Calculated properties

At the r2SCAN+U+rVV10 level, K2AgMnCl5 (Cmc21, no. 36) shows a site-averaged Mn spin moment (incl. induced contributions) of 5 Bohr magnetons.
According to DFT (r2SCAN), VCrGa (I4mm, no. 107) (remark: may be wrong, to judge by measurements) has a site-averaged V spin moment (incl. induced contributions) of 1.98 Bohr magnetons and a site-averaged Cr spin moment (incl. induced contributions) of 1.98 Bohr magnetons.
At the r2SCAN+U level, NaNi2H3S2O10 (C2/m, no. 12) shows a site-averaged Ni spin moment (incl. induced contributions) of 2 Bohr magnetons.
At the r2SCAN+U level, SnMoF6 (C2/m) shows a site-averaged Mo spin moment (incl. induced contributions) of 2 Bohr magnetons.
At the DFT (r2SCAN) level, BaLaMnTe4 (P21/m, no. 11) (remark: With all its spins parallel, the crystal lies 84 meV per spin above this order in r2SCAN+rVV10, which is far more than in the model. So its spins don't follow the model, and none of these values can be relied on) shows a site-averaged Mn spin moment (incl. induced contributions) of 4.85 Bohr magnetons.
According to DFT (r2SCAN), AgPd(SO4)2 (P-1, no. 2) has a site-averaged Pd spin moment (incl. induced contributions) of 1 Bohr magnetons.
According to r2SCAN+U+rVV10, Tl2HgMnCl6 (C2/m, no. 12) has a site-averaged Mn spin moment (incl. induced contributions) of 5 Bohr magnetons.
According to DFT (r2SCAN), Zr2MnRu (Fm-3m, no. 225) has a site-averaged Mn spin moment (incl. induced contributions) of 2.27 Bohr magnetons.
At the r2SCAN+U level, EuHgGeSe4 (Ama2, no. 40) shows a site-averaged Eu spin moment (incl. induced contributions) of 6.98 Bohr magnetons.
At the r2SCAN+U level, Sr2VO4 (P21/c, no. 14) shows a site-averaged V spin moment (incl. induced contributions) of 1 Bohr magnetons.
According to DFT (r2SCAN), MgFeAl4 (Pmma, no. 51) has a site-averaged Fe spin moment (incl. induced contributions) of 0.94 Bohr magnetons.
According to r2SCAN+U+rVV10, PbV2Cl6 (P-31m, no. 162) has a site-averaged V spin moment (incl. induced contributions) of 3 Bohr magnetons.